Calculated properties

With GGA-PBEsol, we obtain for a neutral Ti-on-Nb antisite in TiNbSi4 [F222] (36-atom cell) a DOS within ~0.4 eV of E$_{F}$ of 0.280 states/eV per atom.
With r²SCAN, we obtain for a Ca substitutional on Ba in BaAu$_{5}$ [P6/mmm] (on 1 of 6 sublattice sites) (remark: doubtful) a DOS within ~0.4 eV of E$_{F}$ of 0.345 states/eV per atom.
With LDA, we obtain for the (010) facet of TiTaAl$_{4}$ [Amm2] (3.9 Å thick layer) a workfunction of 4.39 eV.
With LDA, we obtain for GeBi$_{2}$Sb$_{2}$Te$_{7}$ [P3m1] (remark: doubtful: it includes the strain energy of another functional's geometry) a formation energy from the elements of -0.13 eV/atom.